Q: What does r2SCAN+rVV10 give for a (110)-oriented surface of cubic RuSeTe in P2_13?
A: The surface energy is 1.46 J/m2.

Q: What does r2SCAN give for a (112)-oriented surface of monoclinic Pt3Si4 in C2/m (remark: perhaps lowered by a distortion)?
A: The surface energy is 1.07 J/m2.